Computed values

| Compound | Space group | Case | Functional | Remark | Result |
|---|---|---|---|---|---|
| Cl/Al(111) at a coverage of 14.5 atoms/nm² | - | recoil ejection of AlCl from the surface, kick along the outward normal to the group fragment of 1 Al and 1 Cl as a whole with ligands that it shared with its neighbours, which has 8 Al-Al and 1 Cl-Al bonds to the surface and whose Al lies 5.68 Å below the highest atom, 0.83 nm² cell at 0 K, one trajectory after a recoil of 11.31 eV | r2SCAN molecular dynamics | - | gain in potential energy (at 377.68 fs) 6.23 eV; gain in potential energy (at 420.14 fs) 5.68 eV; gain in potential energy (at 470.41 fs) 5.65 eV |
| Ge(OH)3-OSiH3 + H2O (aqueous Ge–O cleavage, SiGe oxide cluster model) | - | 2 further explicit waters, in pure water, associative path | LC-ωPBE-D3(BJ)/SMD//B3LYP-D4 | this method missed its lab check | Gibbs energy of the reactant complex relative to the separated reactants (25 °C) 21.2 kJ/mol; Gibbs energy of the first intermediate relative to the separated reactants (adduct, 25 °C) 34.5 kJ/mol; Gibbs energy of the second intermediate relative to the separated reactants (adduct, 25 °C) 64.1 kJ/mol; Gibbs energy of the third transition state relative to the separated reactants (2 H transfers, 25 °C) 64.5 kJ/mol; Gibbs energy of the third intermediate relative to the separated reactants (adduct, 25 °C) 49.9 kJ/mol; Gibbs energy of the product complex relative to the separated reactants (25 °C) 27.9 kJ/mol |
| gaseous H2CN | - | name: methaniminyl radical | binary-encounter-Bethe (BEB) theory on G0W0 levels//ωB97X-D3(BJ) | not checked against measurements | total electron-impact ionization cross section at 12 eV 0.0524 Å²; total electron-impact ionization cross section at 15 eV 0.374 Å²; total electron-impact ionization cross section at 20 eV 1.20 Å²; total electron-impact ionization cross section at 30 eV 2.61 Å²; total electron-impact ionization cross section at 50 eV 3.89 Å²; total electron-impact ionization cross section at 70 eV 4.24 Å² |
| purple plague | Fm-3m, #225 | substitutional Ca impurity at the Al site | r2SCAN | - | Bader charge of Ca 1.32 e; magnetic moment of Ca 0 μB; relaxation volume 16.0 Å³; shortest Ca-Au distance 2.76 Å; shortest Ca-Al distance 3.10 Å |
| Pt(CH3O)(CH3)(CO)2 + CH3OH → Pt(CH3O)2(CO)2 + CH4 (gas-phase protonolysis) | - | - | CCSD(T)//ωB97X-D3(BJ) | the same calculation in ωB97M-V missed its lab check on transition metals' reaction enthalpies | reaction enthalpy at 298 K 3.1 kJ/mol |
| the gas-phase ion-pair formation e⁻ + CoCp(chd) → CoCp⁻ + chd⁺ + e⁻ | - | chd: 1,3-cyclohexadiene | ωB97M-V//ωB97X-D3(BJ) | not checked against measurements; the double hybrid and the other functionals disagree; a structure keeps a stray imaginary mode | thermochemical threshold energy at 0 K 9.48 eV |
| rutile SnO2 | P42/mnm | F on O's site next to N on O's site, charge 0, C2v symmetry, atom: the defect's N, with 3 Sn as neighbours | r2SCAN | - | single-atom (Einstein) wavenumber (stiffest axis, with all other atoms held) 781 cm-1; single-atom (Einstein) wavenumber (middle axis, with all other atoms held) 755 cm-1; single-atom (Einstein) wavenumber (softest axis, with all other atoms held) 262 cm-1 |
| adsorbate-free GaAs(111)A in its (2×2) phase | - | neutral B atom on Ga's site, 1.66 nm² cell | r2SCAN+rVV10 | - | mean length of the B atom's bonds to the host (in the top atomic layer) 2.07 Å; mean length of the B atom's bonds to the host (in the third atomic layer) 2.15 Å; mean length of the B atom's bonds to the host (in the fifth atomic layer) 2.16 Å |
| product complex of the gas-phase protolysis RuOF4 + (CH3)3CNH2 → RuO((CH3)3CNH)F3 + HF | - | singlet | r2SCAN-D4//ωB97X-D3(BJ) | not checked against measurements | enthalpy at 298 K relative to the separated reactants -137.1 kJ/mol |
| β-Si3N4(0001), 6.0 nm⁻² NH2 + 6.0 nm⁻² NH, + 2.7 nm⁻² HCl | - | one impact of a neutral 50 eV Ar atom, incident along the normal, on a line that passes 1.67 Å from Cl 1.9 Å above the top and 1.51 Å from H 0.5 Å above the top, slab at 0 K, depths below the host's highest atom, negative above it | r2SCAN molecular dynamics | one trajectory, not a mean | distance from the projectile to its nearest atom (at 0.8 fs) 3.69 Å; distance from the projectile to its nearest atom (at 5 fs) 3.13 Å; distance from the projectile to its nearest atom (at 9.2 fs) 2.61 Å; distance from the projectile to its nearest atom (at 13.4 fs) 2.18 Å; distance from the projectile to its nearest atom (at 17.7 fs) 1.95 Å; distance from the projectile to its nearest atom (at 22.2 fs) 2.03 Å |
| Ge dangling bond back-bonded to three Ge atoms near the GeO2/Ge(001) interface | - | 0.9 Å into the Ge from interface 1, total charge 0, reaction: Ge-H + HCl → Ge-Cl + H2 | r2SCAN + transition-state theory with a kT/h prefactor | one path at one site in one model; not checked against measurements | log10 of the zero-point-corrected forward rate per second (at 125 °C) -7.3; log10 of the zero-point-corrected forward rate per second (at 400 °C) 1.2; log10 of the zero-point-corrected reverse rate per second (at 125 °C) 0.3; log10 of the zero-point-corrected reverse rate per second (at 400 °C) 5.7 |
| niobium-doped α-Ga2O3 (R-3c), 6.25% Ga-site substitution, 2.6×10²¹ cm⁻³ | - | periodic array of neutral dopants, at the undoped r2SCAN lattice, no spin-orbit coupling | HSE06 on r2SCAN geometries | not checked against measurements | mean energy of the majority-spin Nb d level in the conduction band (above the valence band edge) 6.39 eV; bottom of the majority-spin Nb d level in the conduction band (above the valence band edge) 6.29 eV; top of the majority-spin Nb d level in the conduction band (above the valence band edge) 6.53 eV; filling of the majority-spin Nb d level in the conduction band 0.0 %; share on Nb of the majority-spin Nb d level in the conduction band 72 % |